According to transition-state theory on HSE06-D3(BJ)//r2SCAN+rVV10, bis(acetylacetonato)dicarbonylruthenium adsorbed on a full inhibitor layer of acetic acid (bound by AcOH + OH* → C2H3O2* + H2O; 0.7 per nm²) on methylated amorphous SiO2 (a model of SiOCH), with 2.8 Si-CH3 and 1.4 OH per nm² (1.45 nm² cell) (remark: not checked against measurements; crowded by its periodic images; one patch of a glass that a learned potential made; the slab may have a lower form; with estimated vibrations) has an Arrhenius desorption activation energy of the intact molecule at 250 °C of 0.96 eV, a lg(k_des/s⁻¹), molecular desorption, T = 150 °C of 7.3, a lg(k_des/s⁻¹), molecular desorption, T = 250 °C of 9.5 and a lg(k_des/s⁻¹), molecular desorption, T = 350 °C of 10.9.
According to rev-vdW-DF2//r2SCAN+rVV10, the reaction Cl* + MoF6 → F* + MoF5Cl on β-Si3N4(0001) with Cl and NH coverages of 6.0 and 6.0 nm⁻² (1.50 nm² supercell) (remark: not checked against measurements) has a reaction energy to the adsorbed products, relative to the separated reactants of -0.62 eV, a reaction energy to the fully separated products, referenced to the separated reactants of -0.35 eV and a by-product desorption energy of 0.27 eV.
According to r2SCAN+rVV10, the reaction MoO2(acac)* + H2 → MoHO(OH)(acac)* on Cu2O(100) with 5.6 bridging OH per nm² (a model of copper's native oxide), carrying the product of O-H* + MoO2(acac)2 → O-MoO2(acac)* + Hacac (1.43 nm² cell) (remark: the precursor's own reaction is doubtful) has a d(H–O) of the new bond in the product of 0.97 Å and a d(Mo–H) of the new bond in the product of 1.71 Å.
According to transition-state theory on r2SCAN+rVV10, the reaction MoOF3* + H2 → MoHOF2* + HF on amorphous WO3 with 4.1 OH per nm² (a model of tungsten's native oxide), carrying the product of O-H* + MoOF4 → O-MoOF3* + HF (1.46 nm² cell, gas at 10 Pa) (remark: not checked against measurements; one patch of a glass that a learned potential made; the precursor's own reaction is doubtful) has an Arrhenius activation energy at 250 °C, relative to the adsorbed state of 1.37 eV, a log10 A (s⁻¹), reaction from the adsorbed state, 250 °C of 10.2, a log10 of the rate constant from the adsorbed state in s⁻¹ at 250 °C of -3.0, a log10 of the reverse rate constant in s⁻¹ at 250 °C of 11.8, an Arrhenius activation energy for desorption of the gaseous product at 250 °C of 0.43 eV and a log10 of the pre-exponential of the product desorption step in s⁻¹ at 250 °C of 15.1.
According to HSE06-D3(BJ)//r2SCAN+rVV10, the reaction C8H11O3Si* + H* → C8H12O3Si at a full inhibitor layer of trimethoxy(phenyl)silane (bound by SiPh(OMe)3 + H* → SiC8H11O2* + CH4O; 2.5 per nm²) on amorphous HfO2 film surface with an areal OH density of 6.7/nm² (1.19 nm² supercell) (remark: r2SCAN+rVV10 missed its lab check on layers' densities and losses; one patch of a glass that a learned potential made) has a reaction energy with products adsorbed of 0.75 eV, a reaction energy including product desorption of 2.23 eV and a by-product desorption energy of 1.48 eV.
According to transition-state theory on rev-vdW-DF2//r2SCAN+rVV10, the reaction HfCl4 → HfCl3* + Cl* at a full inhibitor layer of pinacolborane (bound by HBpin → BC6H12O2* + ½ H2; 2.7 per nm²), less one molecule per cell, on W(110) (clean surface) (1.48 nm² surface unit cell, gas-phase pressure of 10 Pa) (remark: not checked against measurements; the inhibitors move aside, over an unknown barrier; with estimated vibrations) has a log10 of the rate constant from the adsorbed state in s⁻¹ at 250 °C of 10.8.
At the r2SCAN+rVV10 level, the reaction Ru(PhEt)(Et-chd) → C16H21Ru* + H* (by C-H scission; Ru(PhEt)(Et-chd) = (1-ethyl-1,4-cyclohexadiene)(ethylbenzene)ruthenium) on TiN(111) terminated by a full O overlayer where the next N plane would sit, with one H per three O (0.93 nm² supercell) (remark: this method missed its lab check on barriers; crowded by its periodic images) shows an activation barrier from the adsorbed state of 3.26 eV and a ΔETS (vs. separated reactants) of 1.86 eV.
At the HSE06-D3(BJ)//r2SCAN+rVV10 level, tricarbonyl(trimethylenemethane)ruthenium adsorbed on bare amorphous Al2O3 surface (1.11 nm² supercell) (remark: not checked against measurements; one patch of a glass that a learned potential made; the adsorbed molecule has a nearly broken bond) shows an E_ads of the molecule (negative = bound) of -1.43 eV.
According to ωB97M-V//r2SCAN+rVV10, the reaction Si-H* + Hf(MeCp)2Me(OMe) → Si-Me* + HfH(MeCp)2(OMe) (Hf(MeCp)2Me(OMe) = methoxo(methyl)bis(methylcyclopentadienyl)hafnium) on Si(110), with one H on each top Si atom (1.25 nm² cell) (remark: r2SCAN+rVV10 missed its lab check on barriers) has an activation barrier from the adsorbed state of 2.15 eV and a ΔETS (vs. separated reactants) of 1.44 eV.
At the transition-state theory on r2SCAN+rVV10 level, the reaction CoCp(CO)2 → Co(C5H5)(CO)* + CO* (CoCp(CO)2 = dicarbonyl(cyclopentadienyl)cobalt) at a full inhibitor layer of aniline (bound by aniline → C6H6N* + ½ H2; 5.4 per nm²) on Cu(111) (clean surface) (1.48 nm² surface unit cell, gas-phase pressure of 10 Pa) (remark: not checked against measurements; a surface atom is drawn up, over an unknown barrier; from a constrained structure, not a true saddle; the final products' energy is unknown; with estimated vibrations) shows a log10 of the net rate per site in s⁻¹ at 150 °C, for this reaction in the absence of competing ones of -36.5, a log10 of the net rate per site in s⁻¹ at 250 °C, for this reaction in the absence of competing ones of -29.7 and a log10 of the net rate per site in s⁻¹ at 350 °C, for this reaction in the absence of competing ones of -25.0.
At the r2SCAN+rVV10 level, the reaction [C4H9S]* + Si(NCO)4 → NCO* + [C4H9S]Si(NCO)3 at a full inhibitor layer of butanethiol (bound by BuSH → C4H9S* + ½ H2; 5.9 per nm²) on bare Mo(110) (1.54 nm² cell) shows a transition-state Bader charge of the reacting Mo atom of 0.47 e, a transition-state Bader charge of the reacting S atom of -0.60 e, a transition-state Bader charge of the reacting Si atom of 3.14 e and a transition-state Bader charge of the reacting N atom of -1.62 e.
According to transition-state theory on optB88-vdW//r2SCAN+rVV10, the reaction Ru(tmm)(CO)3 → Ru(tmm)(CO)2* + CO* (Ru(tmm)(CO)3 = tricarbonyl(trimethylenemethane)ruthenium) at a full inhibitor layer of butyl(dimethylamino)dimethylsilane (bound by SiMe2(nBu)(NMe2) → SiC8H20N* + ½ H2; 1.9 per nm²) on Ru(0001) (clean surface) (1.57 nm² surface unit cell, gas-phase pressure of 10 Pa) (remark: not checked against measurements; from a constrained structure, not a true saddle; the inhibitors move aside, over an unknown barrier; the rate leaves out the wait in a deeper state, so may be far too fast; the top may be a constrained point on the way into the layer; with estimated vibrations) has an Arrhenius activation energy at 250 °C, relative to the adsorbed state of 0.31 eV, a log10 of the rate constant from the adsorbed state in s⁻¹ at 250 °C of 9.1, a log10 of the reverse rate constant in s⁻¹ at 250 °C of -13.6 and a lg of the reactive collision probability at the surface at 250 °C of -3.4.
At the transition-state theory on rev-vdW-DF2//r2SCAN+rVV10 (no better than guessing on published processes) level, the initial uptake of HfCl4 with no inhibitor on uncovered Cu(111) compared with an OH/H2O (3:1)-terminated GaN(0001) surface, one group per top Ga atom (at 10 Pa precursor) (remark: this method missed its lab check on sticking probabilities; first steps on ideal surfaces, not a film's selectivity; the limits are for a further step that takes 1 s or no time; the slab has a lower form; this approach missed its lab check on selectivity; uptake on GaN may be too high) shows a lower limit of log_10[R_uptake(Cu(111))/R_uptake(GaN)] at 150 °C of -8.8, a lower limit of log_10[R_uptake(Cu(111))/R_uptake(GaN)] at 250 °C of -10.2, a lower limit of log_10[R_uptake(Cu(111))/R_uptake(GaN)] at 350 °C of -11.1, an upper limit of the common logarithm of the uptake rate on Cu(111) divided by that on GaN, 150 °C of 0.0, an upper limit of the common logarithm of the uptake rate on Cu(111) divided by that on GaN, 250 °C of 0.0 and an upper limit of the common logarithm of the uptake rate on Cu(111) divided by that on GaN, 350 °C of -0.1.
According to rev-vdW-DF2//r2SCAN+rVV10, the reaction Ru(tmm)(CO)3 → Ru(tmm)(CO)2* + CO* (Ru(tmm)(CO)3 = tricarbonyl(trimethylenemethane)ruthenium) at a full inhibitor layer of trimethoxy(propyl)silane (bound by Si(nPr)(OMe)3 → SiC6H15O3* + ½ H2; 1.4 per nm²) on Co(0001) (clean surface) (1.47 nm² supercell) (remark: not checked against measurements; from a constrained structure, not a true saddle; the inhibitors move aside, over an unknown barrier) has a ΔETS (vs. separated reactants) of -2.22 eV and a ΔETS, inhibited minus uninhibited surface, each at its best site of 0.19 eV.
According to transition-state theory on optB88-vdW//r2SCAN+rVV10, the reaction Mo(MeCp)(CO)(NO)* + H2 → MoH(CO)(NO)* + MeCpH on amorphous MoO3 with 4.1 OH per nm² (a model of molybdenum's native oxide), carrying the product of Mo(MeCp)(CO)2(NO) → Mo(MeCp)(CO)(NO)* + CO (1.46 nm² surface unit cell, gas-phase pressure of 10 Pa) (remark: not checked against measurements; its electronic state is in doubt; one patch of a glass that a learned potential made; the precursor's own reaction is doubtful) has an Arrhenius activation energy for desorption of the gaseous product at 250 °C of 1.04 eV and a common logarithm of k_des in s⁻¹ for the volatile product at 250 °C of 7.9.
According to transition-state theory on rev-vdW-DF2//r2SCAN+rVV10, the reaction HfCp(NMe2)3 → Hf(C5H5)(NMe2)2* + NMe2* (HfCp(NMe2)3 = (cyclopentadienyl)tris(dimethylamido)hafnium) on Ir(111) (clean surface) (1.02 nm² surface unit cell, gas-phase pressure of 10 Pa) (remark: this method missed its lab check on sticking probabilities; a higher saddle may lie on the way; crowded by its periodic images; no saddle was found; the adsorbed molecule has a nearly broken bond; the path is probably at a poor site; the product can fall back, so it assumes a further step that takes 1 s) has a log10 of the net rate per site in s⁻¹ at 150 °C, for this reaction in the absence of competing ones of -6.2, a log10 of the net rate per site in s⁻¹ at 250 °C, for this reaction in the absence of competing ones of -5.3, a log10 of the net rate per site in s⁻¹ at 350 °C, for this reaction in the absence of competing ones of -4.7 and a log10 of the net rate per site in s⁻¹ at 450 °C, for this reaction in the absence of competing ones of -4.2.
At the r2SCAN+rVV10 level, the reaction Ru(tmm)(CO)3 → Ru(tmm)(CO)2* + CO (Ru(tmm)(CO)3 = tricarbonyl(trimethylenemethane)ruthenium) at a full inhibitor layer of aniline (bound by aniline + OH* → C6H6N* + H2O; 3.6 per nm²) on wurtzite CoO(0001) with 5.7 bridging OH per nm² (a model of cobalt's native oxide) (1.40 nm² cell) (remark: not checked against measurements) shows a reaction energy to the adsorbed products, relative to the separated reactants of 1.80 eV and a reaction energy to the fully separated products, referenced to the separated reactants of 1.78 eV.
At the transition-state theory on rev-vdW-DF2//r2SCAN+rVV10 level, H2O adsorbed on a full inhibitor layer of butylphosphonic acid (bound by BuPO3H2 → PC4H10O3* + H*; 3.8 per nm²) on bare C54-TiSi2(001) (1.57 nm² cell, gas at 10 Pa) (remark: r2SCAN+rVV10 missed its lab check on layers' densities and losses; includes a rearrangement of the surface; the slab has a lower form) shows a log10(equilibrium coverage) of the molecularly adsorbed species at 250 °C, as a fraction of sites and with reactions neglected of -6.3.
According to r2SCAN+rVV10, the reaction MoO2Cl2 → MoO2Cl* + Cl* on bare β-Mo2N(001) (1.44 nm² supercell) (remark: its electronic state is in doubt; r2SCAN+rVV10's magnetism here may be an artefact; the slab has a lower form) has a transition-state Bader charge of the reacting Cl atom of -0.65 e.
At the r2SCAN+rVV10 level, an inhibitor layer of pyridine (bound by pyridine → pyridine*) on disordered RuO2 adlayer on Ru(0001) with surface OH coverage of 3.8 per nm² (model of native RuOx on Ru) (1.57 nm² surface unit cell, packing density 0.6 molecules/nm²) (remark: one patch of a glass that a learned potential made) shows an average N-Ru distance in the surface bonds of 2.08 Å, a mean Bader (QTAIM) charge of a molecule's largest adsorbed fragment of 0.21 e and a dipole moment change per cell with respect to the uninhibited surface (positive end outward = positive) of 0.98 e Å.
According to transition-state theory on rev-vdW-DF2//r2SCAN+rVV10, the reaction Ru(EtCp)2 → C14H17Ru* + H* (by C-H scission; Ru(EtCp)2 = bis(ethylcyclopentadienyl)ruthenium) at a full inhibitor layer of aniline (bound by aniline → C6H6N* + ½ H2; 4.3 per nm²), less one molecule per cell, on clean NiAl(110) surface (0.92 nm² surface unit cell, gas-phase pressure of 10 Pa) (remark: not checked against measurements; with estimated vibrations) has a log10 of the reverse rate constant in s⁻¹ at 250 °C of 1.5 and a lg of the reactive collision probability at the surface at 250 °C of -15.7.
At the HSE06-D3(BJ)//r2SCAN+rVV10 level, the reaction O-H* + RuO4 → O-RuO3(OH)* on Si0.5Ge0.5(100) with Si–Ge dimers each carrying OH on the Si and H on the Ge, the OH alternating sides along the row (1.22 nm² supercell) (remark: not checked against measurements; one random arrangement of the alloy) shows a reaction energy to the adsorbed products, relative to the separated reactants of -0.70 eV.
According to HSE06-D3(BJ)//r2SCAN+rVV10, the reaction Mo(PhEt)2 → Mo(PhEt)* + PhEt (Mo(PhEt)2 = bis(ethylbenzene)molybdenum) on 4H-SiC(0001), with one H on each top Si atom (0.98 nm² cell) (remark: r2SCAN+rVV10 missed its lab check on barriers; a lower path may exist; crowded by its periodic images; on the hexagonally stacked one of this polytype's two terraces) has an activation barrier from the adsorbed state of 2.16 eV.
According to optB88-vdW//r2SCAN+rVV10, the reaction O-H* + Ru(cymene)(chd) → O-Ru(cymene)(chd·H)* (Ru(cymene)(chd) = (1,3-cyclohexadiene)(p-cymene)ruthenium) on amorphous Ta2O5 film surface with an areal OH density of 4.7/nm² (1.27 nm² supercell) (remark: r2SCAN+rVV10 missed its lab check on barriers; a lower path may exist; one patch of a glass that a learned potential made; the slab has a lower form) has an activation barrier from the adsorbed state of 0.93 eV and a ΔETS (vs. separated reactants) of -0.70 eV.